Simulation summary

Hg3ZrSe2Br6 (space group P21/c) | mBEEF | calculated band gap: 2.43 eV